WSiO5 in Pnma, no. 62; r²SCAN; magnetic moment: 0.0 Bohr magnetons per atom
spinel CuCo2Se4 in Fd-3m, no. 227; r²SCAN; magnetic moment: 0.0 Bohr magnetons per atom
Ta4GeB in P4/mcc, no. 124; r2SCAN+rVV10; magnetic moment: 0.0 Bohr magnetons per atom
In2GaAs3 in I-4m2, no. 119; r2SCAN+rVV10; magnetic moment: 0.0 Bohr magnetons per atom
Y7GaTa24N48 in Cm, no. 8; r2SCANh; magnetic moment: 0.0 Bohr magnetons per atom
Ca2LaIr in Cmcm, no. 63; r²SCAN; magnetic moment: 0.0 Bohr magnetons per atom
KAg15Al16Te8Se24 in P1; HSEsol; magnetic moment: 0.0 Bohr magnetons per atom
Ca2PF in R-3m, no. 166; r²SCAN; magnetic moment: 0.0 Bohr magnetons per atom